DFT results

We ran GW (G0W0@PBE) on rhombohedral AlBN2 [#160] and found that its calculated VBM–CBM gap is 4.59 eV.

When rhombohedral MgB2SnO6 [#148] is calculated with DFT-LDA, the calculated VBM–CBM gap is 3.72 eV.

We ran DFT-LDA on WSi3C4 [P3m1] and found that its calculated VBM–CBM gap is 0.00 eV.

We ran GW (G0W0@PBE) on AlAs and found that its calculated VBM–CBM gap is 2.07 eV. Experimentally, it has a band gap of 2.16 eV (approximate).